r2SCAN+SOC gives n-type carriers in strontium yttrium tantalate (Sr2YTaO6) in P21/c a Seebeck coefficient at 300 K and a carrier concentration of 1e+18 cm⁻³ of -486 μV/K, a Seebeck coefficient at 300 K and a carrier concentration of 1e+19 cm⁻³ of -294 μV/K, a Seebeck coefficient at 300 K and a carrier concentration of 1e+20 cm⁻³ of -144 μV/K and a Seebeck coefficient at 300 K and a carrier concentration of 1e+21 cm⁻³ of -83 μV/K.
r2SCAN+SOC gives positive charge carriers (holes) in pyrargyrite silver orthothioantimonite (remark: The undoped crystal's own electrons and holes change the coefficient by 10 μV/K or more up to 10¹⁸ per cm³ at 900 K, and the second set's often at heavier doping and lower temperature too. Those values hang on the gap, and on giving electrons and holes the same relaxation time. r2SCAN usually makes a gap too narrow. HSE06 gives these bands a gap of 1.44 eV) a Seebeck coefficient at 300 K and a carrier concentration of 1e+18 cm⁻³ of 402 μV/K, a Seebeck coefficient at 300 K and a carrier concentration of 1e+19 cm⁻³ of 212 μV/K and a Seebeck coefficient at 300 K and a carrier concentration of 1e+20 cm⁻³ of 69 μV/K.
r2SCAN+SOC gives electrons in Sr3Ge2B6O16 in P-1 a Seebeck coefficient at 300 K and a carrier concentration of 1e+18 cm⁻³ of -432 μV/K, a Seebeck coefficient at 300 K and a carrier concentration of 1e+19 cm⁻³ of -239 μV/K, a Seebeck coefficient at 300 K and a carrier concentration of 1e+20 cm⁻³ of -84 μV/K and a Seebeck coefficient at 300 K and a carrier concentration of 1e+21 cm⁻³ of -18 μV/K.
HSE06+SOC predicts that n-type carriers in ZnBe2Te3 in Cc has a Seebeck coefficient at 300 K and a carrier concentration of 1e+18 cm⁻³ of -490 μV/K, a Seebeck coefficient at 300 K and a carrier concentration of 1e+19 cm⁻³ of -298 μV/K, a Seebeck coefficient at 300 K and a carrier concentration of 1e+20 cm⁻³ of -138 μV/K and a Seebeck coefficient at 300 K and a carrier concentration of 1e+21 cm⁻³ of -37 μV/K.
HSE06+SOC gives holes in PbB2O3F2 in P31m a Seebeck coefficient at 300 K and a carrier concentration of 1e+18 cm⁻³ of 678 μV/K, a Seebeck coefficient at 300 K and a carrier concentration of 1e+19 cm⁻³ of 480 μV/K, a Seebeck coefficient at 300 K and a carrier concentration of 1e+20 cm⁻³ of 288 μV/K and a Seebeck coefficient at 300 K and a carrier concentration of 1e+21 cm⁻³ of 134 μV/K.
r2SCAN+SOC gives n-type carriers in ordered Ba1.5Sr0.5Ge in Ibam (remark: The undoped crystal's own electrons and holes change the coefficient by 10 μV/K or more up to 10¹⁸ per cm³ at 300 K, up to 10¹⁹ at 600 K and up to 10²⁰ at 900 K, and the second set's often at heavier doping and lower temperature too. Those values hang on the gap, and on giving electrons and holes the same relaxation time. r2SCAN usually makes a gap too narrow. HSE06 gives these bands a gap of 0.24 eV) a Seebeck coefficient at 300 K and a carrier concentration of 1e+18 cm⁻³ of -189 μV/K, a Seebeck coefficient at 300 K and a carrier concentration of 1e+19 cm⁻³ of -116 μV/K and a Seebeck coefficient at 300 K and a carrier concentration of 1e+20 cm⁻³ of -44 μV/K.
HSE06+SOC predicts that n-type carriers in kesterite-type copper zinc tin selenide has a Seebeck coefficient at 300 K and a carrier concentration of 1e+18 cm⁻³ of -206 μV/K, a Seebeck coefficient at 300 K and a carrier concentration of 1e+19 cm⁻³ of -71 μV/K and a Seebeck coefficient at 300 K and a carrier concentration of 1e+20 cm⁻³ of -51 μV/K.
HSE06+SOC gives n-type carriers in AgB3O5 in Pna21 a Seebeck coefficient at 300 K and a carrier concentration of 1e+18 cm⁻³ of -483 μV/K, a Seebeck coefficient at 300 K and a carrier concentration of 1e+19 cm⁻³ of -288 μV/K, a Seebeck coefficient at 300 K and a carrier concentration of 1e+20 cm⁻³ of -118 μV/K and a Seebeck coefficient at 300 K and a carrier concentration of 1e+21 cm⁻³ of -29 μV/K.
r2SCAN+SOC predicts that positive charge carriers (holes) in Ag2ZnSnTe3S in Cm (remark: The undoped crystal's own electrons and holes change the coefficient by 10 μV/K or more up to 10¹⁹ per cm³ at 300 K, up to 10²⁰ at 600 K and up to 10²⁰ at 900 K, and the second set's often at heavier doping and lower temperature too. Those values, of which some even have their sign reversed, hang on the gap, and on giving electrons and holes the same relaxation time. r2SCAN usually makes a gap too narrow. HSE06 gives these bands a gap of 0.39 eV) has a Seebeck coefficient at 300 K and a carrier concentration of 1e+18 cm⁻³ of 24 μV/K, a Seebeck coefficient at 300 K and a carrier concentration of 1e+19 cm⁻³ of 190 μV/K, a Seebeck coefficient at 300 K and a carrier concentration of 1e+20 cm⁻³ of 125 μV/K and a Seebeck coefficient at 300 K and a carrier concentration of 1e+21 cm⁻³ of 51 μV/K.
r2SCAN+SOC predicts that n-type carriers in rhombohedral scandium(III) fluoride in R-3c has a Seebeck coefficient at 300 K and a carrier concentration of 1e+18 cm⁻³ of -759 μV/K, a Seebeck coefficient at 300 K and a carrier concentration of 1e+19 cm⁻³ of -561 μV/K, a Seebeck coefficient at 300 K and a carrier concentration of 1e+20 cm⁻³ of -363 μV/K and a Seebeck coefficient at 300 K and a carrier concentration of 1e+21 cm⁻³ of -170 μV/K.
r2SCAN+SOC gives positive charge carriers (holes) in thallous oxalate (Tl2C2O4) in P21/c a Seebeck coefficient at 300 K and a carrier concentration of 1e+18 cm⁻³ of 660 μV/K, a Seebeck coefficient at 300 K and a carrier concentration of 1e+19 cm⁻³ of 462 μV/K, a Seebeck coefficient at 300 K and a carrier concentration of 1e+20 cm⁻³ of 274 μV/K and a Seebeck coefficient at 300 K and a carrier concentration of 1e+21 cm⁻³ of 122 μV/K.
r2SCAN+SOC gives n-type carriers in Sr3(BO3)As in P63/mmc a Seebeck coefficient at 300 K and a carrier concentration of 1e+18 cm⁻³ of -337 μV/K, a Seebeck coefficient at 300 K and a carrier concentration of 1e+19 cm⁻³ of -156 μV/K, a Seebeck coefficient at 300 K and a carrier concentration of 1e+20 cm⁻³ of -81 μV/K and a Seebeck coefficient at 300 K and a carrier concentration of 1e+21 cm⁻³ of -67 μV/K.
HSE06+SOC predicts that n-type carriers in wurtzite-derived Mg2PN3 has a Seebeck coefficient at 300 K and a carrier concentration of 1e+18 cm⁻³ of -376 μV/K, a Seebeck coefficient at 300 K and a carrier concentration of 1e+19 cm⁻³ of -188 μV/K, a Seebeck coefficient at 300 K and a carrier concentration of 1e+20 cm⁻³ of -65 μV/K and a Seebeck coefficient at 300 K and a carrier concentration of 1e+21 cm⁻³ of -48 μV/K.
r2SCAN+SOC gives n-type carriers in disodium disilicate (Na2Si2O5) in P21/c a Seebeck coefficient at 300 K and a carrier concentration of 1e+18 cm⁻³ of -403 μV/K, a Seebeck coefficient at 300 K and a carrier concentration of 1e+19 cm⁻³ of -212 μV/K and a Seebeck coefficient at 300 K and a carrier concentration of 1e+20 cm⁻³ of -71 μV/K.
HSE06+SOC predicts that n-type carriers in strontium oxyorthosilicate (Sr3SiO5) in I4/mcm has a Seebeck coefficient at 300 K and a carrier concentration of 1e+18 cm⁻³ of -375 μV/K, a Seebeck coefficient at 300 K and a carrier concentration of 1e+19 cm⁻³ of -187 μV/K, a Seebeck coefficient at 300 K and a carrier concentration of 1e+20 cm⁻³ of -58 μV/K and a Seebeck coefficient at 300 K and a carrier concentration of 1e+21 cm⁻³ of -48 μV/K.
HSE06+SOC gives positive charge carriers (holes) in ordered Hf0.25Zr0.75O2 in P-1 a Seebeck coefficient at 300 K and a carrier concentration of 1e+18 cm⁻³ of 679 μV/K, a Seebeck coefficient at 300 K and a carrier concentration of 1e+19 cm⁻³ of 481 μV/K, a Seebeck coefficient at 300 K and a carrier concentration of 1e+20 cm⁻³ of 286 μV/K and a Seebeck coefficient at 300 K and a carrier concentration of 1e+21 cm⁻³ of 101 μV/K.
r2SCAN+SOC gives electrons in Ca3Al3TaSi2O14 in P321 (remark: The electrons are so heavy that they may hop rather than move in bands, which the calculation assumes) a Seebeck coefficient at 300 K and a carrier concentration of 1e+18 cm⁻³ of -777 μV/K, a Seebeck coefficient at 300 K and a carrier concentration of 1e+19 cm⁻³ of -578 μV/K, a Seebeck coefficient at 300 K and a carrier concentration of 1e+20 cm⁻³ of -380 μV/K and a Seebeck coefficient at 300 K and a carrier concentration of 1e+21 cm⁻³ of -177 μV/K.
r2SCAN+SOC predicts that positive charge carriers (holes) in Ba3SrSn2O6 in P-3m1 has a Seebeck coefficient at 300 K and a carrier concentration of 1e+18 cm⁻³ of 496 μV/K, a Seebeck coefficient at 300 K and a carrier concentration of 1e+19 cm⁻³ of 301 μV/K, a Seebeck coefficient at 300 K and a carrier concentration of 1e+20 cm⁻³ of 130 μV/K and a Seebeck coefficient at 300 K and a carrier concentration of 1e+21 cm⁻³ of 41 μV/K.
HSE06+SOC gives positive charge carriers (holes) in zeta-vanadia (remark: The holes are so heavy that they may hop rather than move in bands, which the calculation assumes) a Seebeck coefficient at 300 K and a carrier concentration of 1e+18 cm⁻³ of 719 μV/K, a Seebeck coefficient at 300 K and a carrier concentration of 1e+19 cm⁻³ of 521 μV/K, a Seebeck coefficient at 300 K and a carrier concentration of 1e+20 cm⁻³ of 321 μV/K and a Seebeck coefficient at 300 K and a carrier concentration of 1e+21 cm⁻³ of 112 μV/K.
HSE06+SOC gives electrons in Rh(SO4)F in P-1 a Seebeck coefficient at 300 K and a carrier concentration of 1e+18 cm⁻³ of -715 μV/K, a Seebeck coefficient at 300 K and a carrier concentration of 1e+19 cm⁻³ of -517 μV/K, a Seebeck coefficient at 300 K and a carrier concentration of 1e+20 cm⁻³ of -322 μV/K and a Seebeck coefficient at 300 K and a carrier concentration of 1e+21 cm⁻³ of -143 μV/K.
HSE06+SOC gives positive charge carriers (holes) in calcium metaniobate (CaNb2O6) in C2/m a Seebeck coefficient at 300 K and a carrier concentration of 1e+18 cm⁻³ of 641 μV/K, a Seebeck coefficient at 300 K and a carrier concentration of 1e+19 cm⁻³ of 443 μV/K, a Seebeck coefficient at 300 K and a carrier concentration of 1e+20 cm⁻³ of 251 μV/K and a Seebeck coefficient at 300 K and a carrier concentration of 1e+21 cm⁻³ of 105 μV/K.
r2SCAN+SOC predicts that positive charge carriers (holes) in bismuth indate (BiInO3) in Pna21 has a Seebeck coefficient at 300 K and a carrier concentration of 1e+18 cm⁻³ of 765 μV/K, a Seebeck coefficient at 300 K and a carrier concentration of 1e+19 cm⁻³ of 567 μV/K, a Seebeck coefficient at 300 K and a carrier concentration of 1e+20 cm⁻³ of 370 μV/K and a Seebeck coefficient at 300 K and a carrier concentration of 1e+21 cm⁻³ of 179 μV/K.
HSE06+SOC predicts that holes in Cd4TeS3 in R3m has a Seebeck coefficient at 300 K and a carrier concentration of 1e+18 cm⁻³ of 408 μV/K, a Seebeck coefficient at 300 K and a carrier concentration of 1e+19 cm⁻³ of 211 μV/K and a Seebeck coefficient at 300 K and a carrier concentration of 1e+20 cm⁻³ of 46 μV/K.
r2SCAN+SOC predicts that holes in Rb3Nb(O2)4 in I-42m (remark: The holes are so heavy that they may hop rather than move in bands, which the calculation assumes) has a Seebeck coefficient at 300 K and a carrier concentration of 1e+18 cm⁻³ of 747 μV/K, a Seebeck coefficient at 300 K and a carrier concentration of 1e+19 cm⁻³ of 548 μV/K, a Seebeck coefficient at 300 K and a carrier concentration of 1e+20 cm⁻³ of 350 μV/K and a Seebeck coefficient at 300 K and a carrier concentration of 1e+21 cm⁻³ of 153 μV/K.
r2SCAN+SOC gives positive charge carriers (holes) in trizirconium tetranitride (Zr3N4) in Fd-3m (remark: The undoped crystal's own electrons and holes change the coefficient by 10 μV/K or more up to 10¹⁸ per cm³ at 900 K, and the second set's often at heavier doping and lower temperature too. Those values hang on the gap, and on giving electrons and holes the same relaxation time. r2SCAN usually makes a gap too narrow. HSE06 gives these bands a gap of 1.59 eV) a Seebeck coefficient at 300 K and a carrier concentration of 1e+18 cm⁻³ of 622 μV/K, a Seebeck coefficient at 300 K and a carrier concentration of 1e+19 cm⁻³ of 424 μV/K, a Seebeck coefficient at 300 K and a carrier concentration of 1e+20 cm⁻³ of 232 μV/K and a Seebeck coefficient at 300 K and a carrier concentration of 1e+21 cm⁻³ of 84 μV/K.
r2SCAN+SOC predicts that positive charge carriers (holes) in Ag2In2SiS6 in Cc has a Seebeck coefficient at 300 K and a carrier concentration of 1e+18 cm⁻³ of 536 μV/K, a Seebeck coefficient at 300 K and a carrier concentration of 1e+19 cm⁻³ of 341 μV/K, a Seebeck coefficient at 300 K and a carrier concentration of 1e+20 cm⁻³ of 167 μV/K and a Seebeck coefficient at 300 K and a carrier concentration of 1e+21 cm⁻³ of 78 μV/K.
HSE06+SOC gives n-type carriers in Bi2Ge3Te6 in R-3m a Seebeck coefficient at 300 K and a carrier concentration of 1e+18 cm⁻³ of -341 μV/K, a Seebeck coefficient at 300 K and a carrier concentration of 1e+19 cm⁻³ of -204 μV/K and a Seebeck coefficient at 300 K and a carrier concentration of 1e+20 cm⁻³ of -41 μV/K.
HSE06+SOC gives positive charge carriers (holes) in ZnInAlSe4 in I-4 a Seebeck coefficient at 300 K and a carrier concentration of 1e+18 cm⁻³ of 456 μV/K, a Seebeck coefficient at 300 K and a carrier concentration of 1e+19 cm⁻³ of 275 μV/K, a Seebeck coefficient at 300 K and a carrier concentration of 1e+20 cm⁻³ of 156 μV/K and a Seebeck coefficient at 300 K and a carrier concentration of 1e+21 cm⁻³ of 76 μV/K.
HSE06+SOC gives positive charge carriers (holes) in Ag2HgSiS4 in I-42m a Seebeck coefficient at 300 K and a carrier concentration of 1e+18 cm⁻³ of 589 μV/K, a Seebeck coefficient at 300 K and a carrier concentration of 1e+19 cm⁻³ of 390 μV/K, a Seebeck coefficient at 300 K and a carrier concentration of 1e+20 cm⁻³ of 193 μV/K and a Seebeck coefficient at 300 K and a carrier concentration of 1e+21 cm⁻³ of 61 μV/K.
HSE06+SOC predicts that n-type carriers in titanite-type CaAlTaO5 has a Seebeck coefficient at 300 K and a carrier concentration of 1e+18 cm⁻³ of -574 μV/K, a Seebeck coefficient at 300 K and a carrier concentration of 1e+19 cm⁻³ of -378 μV/K, a Seebeck coefficient at 300 K and a carrier concentration of 1e+20 cm⁻³ of -203 μV/K and a Seebeck coefficient at 300 K and a carrier concentration of 1e+21 cm⁻³ of -89 μV/K.
HSE06+SOC predicts that holes in AgHgVO4 in C2 has a Seebeck coefficient at 300 K and a carrier concentration of 1e+18 cm⁻³ of 662 μV/K, a Seebeck coefficient at 300 K and a carrier concentration of 1e+19 cm⁻³ of 464 μV/K, a Seebeck coefficient at 300 K and a carrier concentration of 1e+20 cm⁻³ of 268 μV/K and a Seebeck coefficient at 300 K and a carrier concentration of 1e+21 cm⁻³ of 92 μV/K.
HSE06+SOC predicts that positive charge carriers (holes) in indium sulphide (In2S3) in Imm2 has a Seebeck coefficient at 300 K and a carrier concentration of 1e+18 cm⁻³ of 599 μV/K, a Seebeck coefficient at 300 K and a carrier concentration of 1e+19 cm⁻³ of 401 μV/K, a Seebeck coefficient at 300 K and a carrier concentration of 1e+20 cm⁻³ of 209 μV/K and a Seebeck coefficient at 300 K and a carrier concentration of 1e+21 cm⁻³ of 50 μV/K.